{"formula": "h-boron nitride", "case": "substitutional Si on the B site paired with a B-on-N antisite defect (Si_B–B_N), at the measured lattice, charge +1, atom: B with 2 B at 1.57 Å and 1 Si at 1.85 Å, part of the defect", "xc": "r²SCAN", "ground-state q_Bader(B) [e]": -1.27, "change in B Bader charge relative to the perfect crystal [e]": -3.49}